molybdenum vanadium carbide MoVC₂ (#164)
functional: LAK
energy of formation: -0.08 eV per atom

GeSiN2O (Cc)
functional: MACE-MPA-0 (machine-learned potential)
volume: 13.2 Å³ per atom

sodium lithium aluminum oxide NaLiAl₂O₄ (#7), (100) in-plane biaxial strain of -2%
functional: WC
mean electron mass: 0.44 electron masses

CrFeSb2 (P-3m1)
functional: DFT-r2SCAN
net moment: 1.14 μB per atom

HfTiGe2Si2 (F222)
functional: DFT-PBE
volume: 16.2 Å³ per atom

cubic perovskite SnPbO₃
functional: DFT (LDA)
remark: doubtful
hole mass (harmonic mean over directions): 1.397 m_e

palladium cobalt boride PdCoB₂ (#31)
functional: PET-OMat-S (machine-learned potential)
energy of formation: -0.15 eV per atom

GeSi₃O₈ (#10), (001) in-plane biaxial strain of +1%
functional: DFT-PBE
longest distance from Si to its first shell of neighbours: 1.836 Å
strain normal to the (001) plane: -0.911 %

CsKH6GeO6 (R3)
functional: DFT-r2SCAN
remark: doubtful
lattice constant c: 12.33 Å

Ta-Mo compound TaMo (#65)
functional: DFT-PBEsol
volume: 16.3 Å³ per atom

copper gallium aluminum telluride Cu₂GaAlTe₄ (#82)
functional: PET-MAD-S 1.6 (machine-learned potential)
lowest optical phonon at the zone centre (negative if imaginary): 56.89 cm⁻¹

lead zirconium titanium oxide Pb₂ZrTiO₆ (#123)
functional: DFT-PBEsol
mean electron mass: 0.27 electron masses

rutile-type SiO₂
functional: DFT-PBE
lattice constant a: 4.249 Å
lattice constant c: 2.704 Å
density: 4.087 g/cm³
mean distance to the nearest neighbour: 1.782 Å
lab value: a = 4.18 Å (stishovite, 296 K, X-ray diffraction), density 4.289 g/cm³ (stishovite)

tantalum oxide Ta₂O₅ (#65), +3% axial strain in the [100] direction
functional: DFT-PBE
remark: doubtful
mean electron mass: 0.41 electron masses

CoPt2NiSi4 (Pm), at 1.5 GPa
functional: MS2
density of states within about 0.2 eV of the Fermi level: 0.285 states/eV per atom

awaruite (Ni₃Fe)
functional: rSCAN
net moment: 1.32 μB per atom
lab value: saturation moment per atom 1.2 μB (Cu3Au type, ordered, approximate)

sodium lithium chloride NaLiCl₂ (#123), (001) in-plane biaxial strain of -4.5%
functional: WC
energy relative to the unstrained cell: 20.49 meV/atom
mean in-plane stress, positive in tension: -4.141 GPa

TiSSe, 2D form, constrained to the MoSSe lattice
functional: DFT-r2SCAN
ionization potential: 6.06 eV

InGa3Se3S (P3m1), +1% biaxial strain in the (0001) plane
functional: PET-OMat-S+D3(BJ) (machine-learned potential)
remark: without LO-TO splitting
top optical phonon: 304 cm⁻¹

Al₃In₃AsSb₅ (#25), (001) in-plane biaxial strain of +1%
functional: DFT-PBEsol
volume: 30.9 Å³ per atom

zirconium niobium nitride ZrNb₅N₆ (#12)
functional: DFT-PBE
density: 8.028 g/cm³
mean distance to the nearest neighbour: 2.185 Å
lattice constant a: 5.516 Å
lattice constant b: 9.315 Å
lattice constant c: 5.426 Å
β of the conventional cell: 108.3 °

RuPd₃Ge₂Si₂ (#6)
functional: DFT-PBE
energy of formation: -0.48 eV per atom

Sr2ZrHfO6 (P4mm)
functional: DFT-PBE
mean electron mass: 0.60 electron masses

Au2SiP2 (Cmcm)
functional: DFT-r2SCAN
volume: 19.7 Å³ per atom

MgAg2 (Immm), -1.5% uniaxial strain along [001]
functional: DFT-r2SCAN
volume: 17.6 Å³ per atom

TaSi₃C₄ (#6), external pressure of 3 GPa
functional: rev-vdW-DF2
density of states within about 0.2 eV of the Fermi level: 0.292 states/eV per atom

tungsten ruthenium silicide WRuSi (#189)
functional: revPBE
remark: doubtful: the average over energy may be far from the value at the Fermi level itself, and can even change the other way
density of states within about 0.2 eV of the Fermi level: 0.945 states/eV per atom

HfZrTiN3 (C2/m), -0.5% biaxial strain in the (001) plane
functional: PET-OMat-S (machine-learned potential)
volume: 11.1 Å³ per atom

copper gallium sulfide CuGaS₂ (#123), [001] axis strained by +3%, remaining dimensions unchanged
functional: DFT-PBEsol
mean distance to the nearest neighbour: 2.496 Å
shortest distance from Ga to its first shell of neighbours: 2.496 Å
longest distance from Ga to its first shell of neighbours: 2.529 Å

cesium potassium calcium antimonide CsKCa₂Sb₂ (#47)
functional: PET-MAD-S 1.6 (machine-learned potential)
shear modulus (Hill average): 9.82 GPa
Young's modulus (Hill average): 25.38 GPa

CsCl-type AlFe
functional: DFT-PBE
net moment: 0.37 μB per atom

WSSe, sheet, -1.6% biaxial strain in its plane
functional: GFN1-xTB (tight binding)
energy relative to the unstrained cell: 6.560 meV/atom
mean in-plane stress, positive in tension: -2.231 N/m